At the one-shot HSE06 on r2SCAN+rVV10 orbitals and geometries level, a T-phase (P42/nmc) ZrO2 (101) film with 6 layers of metal ions and vacuum on both sides (indexed on a 3.6 × 3.6 × 5.2 Å cell, clean surfaces, 1 Hf substituting for Zr per 45 Å² cell, dopants in the central layers) (remark: not checked against measurements; the k-mesh can miss a band edge) shows a two-surface average ionization energy (IE) of 7.88 eV, a mean of the top- and bottom-surface EAs of 2.42 eV and a calculated E_g (counting any surface states) of 5.46 eV.